amorphous In-Ga-Zn oxide (In:Ga:Zn = 3:1:2), O atom (bonded to 1 Ga and 3 Zn; 3.49 Å from the defect) at interstitial H (charge -1; as a hydroxyl; nearest metals Ga at 2.3 Å, Zn at 2.5 Å, In at 2.6 Å, In at 2.8 Å and Zn at 2.8 Å) by LAK on r2SCAN geometries (remark: such values missed their lab check; a learned potential made the glass; it may ionize in a larger cell; metals trap two of the electrons, and in HSE06 such forms are almost never as stable as charge +1) => C_Q(¹⁷O) -3.10 MHz
interstitial C at the coincidence interface of Al3Sc(111) with N-terminated WC-type TaN(0001), one solute atom per 0.87 nm², matched at 1:4 surface cells, rotated by 0°, TaN strained by -1.6% and -1.6% by RPBE (remark: the same calculation in r2SCAN missed its lab check; an idealized interface, with no sites tried inside the TaN; the conductor would break within itself first; the fracture surfaces are metastable) => change in Griffith work of interfacial separation per solute atom (Rice-Wang, negative if embrittling), solute on the Al3Sc fracture surface -0.50 eV